Computed values

Compound, Space group, System, Method, Result
rhombohedral Cd1 Ga1 Sb1 Te1, R3m, (01-18) surface plane, r2SCAN+rVV10, surface energy 0.49 J/m²
SrLaAu3, Cmcm, (131) surface, DFT (PBEsol), work function 3.06 eV